[DFT (PBEsol)] NaIrS2 (sodium iridium sulfide) (P-3m1): frequency of the lowest Γ-point optical mode (negative values denote imaginary frequencies) = 113.9 cm-1